DFT results

- reaction Cu(P(CH3)3)(Cp)* → Cu(P(CH3)3)* + (Cp)* on Al-terminated θ-CuAl2(001) precovered with 21.9 Cu per nm², 1.83 nm² cell: harmonic transition-state theory on RPBE//rev-vdW-DF2 (remark: the layer has a lower arrangement that the search missed; the saddle has no imaginary mode on a rigid slab; the layer is metastable; may be too fast, as any rise to the separated fragments isn't counted) log10 of the reactive sticking probability at 300 °C -0.1
- dissociation of adsorbed Rh(CH2CHCH2)(CO)2 into adsorbed Rh(CH2CCH2)(CO)2 and adsorbed H on Si-terminated MnP-type RhSi(011) (axes b < a < c) precovered with 12.6 Si atoms/nm², 1.58 nm² cell: harmonic transition-state theory on rev-vdW-DF2 (remark: this method missed its lab check on clean surfaces' barriers; the barrier may be too high, as the path starts above the reactants' lowest state; the search may have missed a lower arrangement of the layer; may be too fast, as any rise to the separated fragments isn't counted) log10 of the reactive sticking probability at 300 °C -4.5
- H2O* → OH* + H* on Mo(110) already carrying 1.7 × 10¹⁴ C6H6/cm², 1.75 nm² cell: harmonic transition-state theory on r²SCAN+rVV10//rev-vdW-DF2 (remark: the same calculation in rev-vdW-DF2 missed its lab check on clean surfaces' barriers; any barrier to entering the layer is left out) log10 of the reactive uptake coefficient at 300 °C, excluding site blocking by the layer 0.0
- the reaction Ni(iPr-amd)2* → Ni(CH3CH(CH3)NC(CH3)NC(CH3)CH3)(iPr-amd)* + H* on Al/Ni-terminated NiAl(110) precovered with 2.4 CH3 per nm², 1.64 nm² cell, iPr-amd: N,N'-diisopropylacetamidinate: harmonic transition-state theory on rev-vdW-DF2 (remark: this method missed its lab check on clean surfaces' barriers; the barrier may be far too high, as the path may not begin at the reactant's lowest pose; the surface itself rearranges; any barrier to entering the layer is left out; may be too fast, as any rise to the separated fragments isn't counted) log10 of the reactive uptake coefficient at 300 °C, excluding site blocking by the layer 0.0
- NH3(ads) → NH2(ads) + H(ads) on Rh(111) at a F precoverage of 11.9 nm⁻², 1.01 nm² cell: harmonic transition-state theory on optB88-vdW//rev-vdW-DF2 (remark: the same calculation in rev-vdW-DF2 missed its lab check on clean surfaces' barriers; any barrier to entering the layer is left out) log10 of the reactive uptake coefficient at 300 °C, excluding site blocking by the layer -6.5
- the reaction Co(EtCp)2* → Co(cyclo[C(CHCH3)CHCHCHCH])(EtCp)* + H* on Si-terminated CoSi2(111) precovered with 5.4 Cl per nm², 1.49 nm² cell: harmonic transition-state theory on rev-vdW-DF2 (remark: this method missed its lab check on clean surfaces' barriers; may be too fast, as any rise to the separated fragments isn't counted) log10 of the reactive uptake coefficient at 300 °C, excluding site blocking by the layer 0.0
- reaction Ru(CH2CHCH2)2(cod)* → Ru(CH2CHCH2)(cod)* + CH2CHCH2* on Ru(0001) precovered with 7.5 O per nm², 1.59 nm² cell, cod: 1,5-cyclooctadiene: harmonic transition-state theory on r²SCAN+rVV10//rev-vdW-DF2 (remark: the same calculation in rev-vdW-DF2 missed its lab check on clean surfaces' barriers; any barrier to entering the layer is left out; the saddle is mainly another motion than the bond's breaking; may be too fast, as any rise to the separated fragments isn't counted) log10 of the reactive uptake coefficient at 300 °C, excluding site blocking by the layer -0.3
- Ni(CH2CHCH2)2* → Ni(CH2CHCH2)* + CH2CHCH2* on CH3-precovered (5.2 nm⁻²) Ni/Si-terminated NiSi(111), 1.16 nm² cell: harmonic transition-state theory on RPBE//rev-vdW-DF2 (remark: the saddle has no imaginary mode on a rigid slab; the surface itself rearranges; the layer rearranges into a higher form than its reference, and a lower one may exist; getting through the layer probably has a higher barrier; the saddle is mainly another motion than the bond's breaking; may be too fast, as any rise to the separated fragments isn't counted) log10 of the reactive uptake coefficient at 300 °C, excluding site blocking by the layer -29.0
- reaction Al(CH3)3* → Al(CH3)2* + CH3* on Al-terminated γ-TiAl(110) precovered with 6.6 I per nm², 1.37 nm² cell: harmonic transition-state theory on rev-vdW-DF2 (remark: this method missed its lab check on clean surfaces' barriers; the saddle has no imaginary mode on a rigid slab; the surface itself rearranges; the layer rearranges into a higher form than its reference, and a lower one may exist; may include a further rebuilding of the surface; getting through the layer probably has a higher barrier; may be too fast, as any rise to the separated fragments isn't counted) log10 of the reactive uptake coefficient at 300 °C, excluding site blocking by the layer -18.5
- reaction Ni(CO)4* → Ni(CO)3* + CO* on Ni-terminated δ-Ni2Si(100) (axes b < a < c) precovered with 3.8 CO per nm², 1.05 nm² cell: harmonic transition-state theory on rev-vdW-DF2 (remark: this method missed its lab check on clean surfaces' barriers; the layer rearranges into a higher form than its reference, and a lower one may exist; only an estimate, as no saddle converged; may be too fast, as any rise to the separated fragments isn't counted) log10 of the reactive uptake coefficient at 300 °C, excluding site blocking by the layer 0.0
- dissociation of Ir(CH2CHCH2)(CO)3* into Ir(CO)3* and CH2CHCH2* on the Ir(211) surface precovered with CH2CHCH2 at 2.2 nm⁻², 1.82 nm² cell: harmonic transition-state theory on r²SCAN+rVV10//rev-vdW-DF2 (remark: the same calculation in rev-vdW-DF2 missed its lab check on clean surfaces' barriers; only an estimate, as no saddle converged; may be too fast, as any rise to the separated fragments isn't counted) log10 of the reactive uptake coefficient at 300 °C, excluding site blocking by the layer 0.0
- the reaction Si3H8* → SiH3SiH2SiH2* + H* on Si-terminated tetragonal MoSi2(112) precovered with 8.1 Cl per nm², 1.24 nm² cell: harmonic transition-state theory on optB88-vdW//rev-vdW-DF2 (remark: the same calculation in rev-vdW-DF2 missed its lab check on clean surfaces' barriers; the layer has a lower arrangement that the search missed; the surface itself rearranges; the layer rearranges into a higher form than its reference, and a lower one may exist; may include a further rebuilding of the surface) log10 of the reactive uptake coefficient at 300 °C, excluding site blocking by the layer -14.4
- CoH(PF3)4* → CoH(PF3)3* + PF3* on N(CH3)2-precovered (2.6 nm⁻²) Co/Si-terminated CoSi(100), 1.56 nm² cell: harmonic transition-state theory on optB88-vdW//rev-vdW-DF2 (remark: the same calculation in rev-vdW-DF2 missed its lab check on clean surfaces' barriers; only an estimate, as no saddle converged; may be too fast, as any rise to the separated fragments isn't counted) log10 of the reactive uptake coefficient at 300 °C, excluding site blocking by the layer -6.6
- reaction Si3H8* → SiH3SiH2SiH2* + H* on Si-terminated NbSi2(10-12) precovered with 7.8 CH3O per nm², 1.53 nm² cell: harmonic transition-state theory on rev-vdW-DF2 (remark: this method missed its lab check on clean surfaces' barriers; the barrier may be too high, as the path starts above the reactants' lowest state; the surface itself rearranges; the layer rearranges into a higher form than its reference, and a lower one may exist) log10 of the reactive uptake coefficient at 300 °C, excluding site blocking by the layer -18.9
- Ta(CH3)3Cl2* dissociation into Ta(CH2)(CH3)2Cl2* and H* on Al-terminated Al3Ta(110) with 17.9 preadsorbed Ta atoms per nm², 1.4 nm² cell: harmonic transition-state theory on optB88-vdW//rev-vdW-DF2 (remark: the same calculation in rev-vdW-DF2 missed its lab check on clean surfaces' barriers; may be too fast, as any rise to the separated fragments isn't counted) log10 of the reactive sticking probability at 300 °C 0.0
- reaction Ti(N(CH3)2)2Cl2* → Ti(N(CH3)2)2Cl* + Cl* on Al-terminated Al3Ti(110) precovered with 7.1 CH3 per nm², 1.4 nm² cell: harmonic transition-state theory on rev-vdW-DF2 (remark: this method missed its lab check on clean surfaces' barriers; the layer has a lower arrangement that the search missed; the layer rearranges into a higher form than its reference, and a lower one may exist; the search may have missed a lower arrangement of the layer; the layer is metastable; any barrier to entering the layer is left out; only an estimate, as no saddle converged; may be too fast, as any rise to the separated fragments isn't counted) log10 of the reactive uptake coefficient at 300 °C, excluding site blocking by the layer -8.8
- surface reaction WF6_ad → WF5_ad + F_ad on Si-terminated WSi2(112) (tetragonal phase) in the presence of 6.4 coadsorbed Cl per nm², 1.24 nm² cell: harmonic transition-state theory on rev-vdW-DF2 (remark: this method missed its lab check on clean surfaces' barriers; the layer has a lower arrangement that the search missed; the surface itself rearranges; may include a further rebuilding of the surface; may be too fast, as any rise to the separated fragments isn't counted) log10 of the reactive uptake coefficient at 300 °C, excluding site blocking by the layer -6.3